Compound	Symmetry	Theory	Remark	Energy of mixing from TaRuCu4 and TaRuPt4 in the F-43m structure [meV/atom]
TaRuCuPt3	R3m	PBEsol	doubtful: the cell and its end members may not have kept one structure	-88.1